DFT results

[GW (G0W0@PBE)] trigonal Ga2InN4Sc (P3m1, trigonal), +1% uniaxial deformation along [0001]: calculated energy band gap = 1.91 eV
[PBE+D3(BJ)] trigonal Bi2SeTe (P3m1, trigonal), +1% uniaxial deformation along [11-20]: calculated energy band gap = 0.00 eV
[HSE06@PBE] orthorhombic AlGa4P5 (Imm2, orthorhombic), -0.5% (010) biaxial strain: calculated energy band gap = 2.28 eV
[LAK] Ta2HfN3 (P-6m2): calculated energy band gap = 0.00 eV
[rSCAN] trigonal AlAs2In2Sb (P3m1, trigonal): calculated energy band gap = 0.00 eV
[r2SCAN] trigonal Al2C6Ta7Ti (P3m1, trigonal): calculated energy band gap = 0.00 eV
[r2SCAN] orthorhombic GeO6Zr2 (Immm, orthorhombic): calculated energy band gap = 1.27 eV
[revPBE] rhombohedral Al2NP (R3m, rhombohedral): calculated energy band gap = 0.00 eV